CuGaSn (F-43m) | MS-B86bl | cell volume per atom 19.0 Å³/atom
AlIn₃Sb₄ (P-43m) | r²SCAN | ρ_calc 5.298 g cm⁻³ | nearest-neighbor distance averaged over all atoms 2.748 Å | a-axis length 6.456 Å | mean In–neighbor distance (4 nearest neighbors) 2.829 Å | mean Al–neighbor distance (4 nearest neighbors) 2.699 Å
AlB₂N₃ (Imm2), uniaxial strain ε = -1% along [010] | GGA-PBEsol | cell volume per atom 7.2 Å³/atom
In2GaAlSb3As (P1), +2% biaxial strain in the (001) plane | HSE | cell volume per atom 30.8 Å³/atom
InGa4As5 (R3m) | GFN1-xTB (tight binding) | incompressibility 58 GPa
SrNiGaGe₂ (I4mm) | r²SCAN | ρ_calc 6.297 g cm⁻³ | nearest-neighbor distance averaged over all atoms 2.557 Å | a-axis length 4.360 Å | cell parameter along the c axis 10.03 Å | average of the 5 shortest interatomic distances from the Ga site 2.657 Å
NbRuC (P3m1) | r²SCAN | basal-plane ρλ 9.803 10⁻¹⁶ Ω m² | ρλ along the c-axis 6.270 10⁻¹⁶ Ω m²
NaLiCuPS₄ (I-4), under biaxial strain of -1.6% in the (001) plane | r²SCAN+D3(BJ) (remark: without LO-TO splitting) | highest optical phonon frequency at Γ 534 cm-1
InS₃ (P1) | rSCAN | calculated bandgap 1.30 eV
Ca₃AgAl₃Sn₂ (P-62m) | GGA-PBEsol | room-temperature resistivity 32.5 μΩ-cm
LiGaS₂ (lithium gallium sulfide) (I-42d) | PET-OMat-S (machine-learned potential) (remark: without LO-TO splitting) | highest optical phonon frequency at Γ 367 cm-1
Pd3PtIn4 (Pm) | PET-MAD-S 1.6 (machine-learned potential) | ΔHf -0.58 eV per atom
Zn₄SnGeO₈ (C2/m) | MACE-MPA-0 (machine-learned potential) | Hill-averaged shear modulus GH 48.15 GPa | polycrystalline Young's modulus (Hill) 130.0 GPa | highest phonon frequency at q = 0 for the cell used in the calculation 685.4 cm-1 | excess enthalpy over a mechanical mixture of Imma Zn₂GeO₄ and Imma Zn₂SnO₄ -0.658 meV atom⁻¹ | Poisson's ratio (Hill) 0.350 | polycrystalline longitudinal sound velocity 5.921 km/s
V₃Fe (Pm-3n), under biaxial strain of -0.75% in the (001) plane | HSE | calculated bandgap 0.00 eV
Ba₅Sb₂P₂ (Cc) | AM05 (remark: doubtful: it includes the strain energy of another functional's geometry) | ΔHf -1.00 eV per atom
Pt₂AgGa₂ (P-3m1) | TM | density of electronic states g(E) within roughly 0.2 eV on either side of the Fermi level 0.343 states/eV per atom